DFT results

- h-BN (P6₃/mmc, no. 194), Si_B, at the measured lattice, charge 0, spin 1/2, about C3v symmetry, nucleus: N with 3 B at 1.45 Å, 3.8 Å from the atom with the most spin, mean of 6 alike: r2SCAN on HSE06 geometries quadrupole coupling eQVzz/h of ¹⁴N -0.09 MHz, net spin on the atom (in its Voronoi cell) 0.002 electrons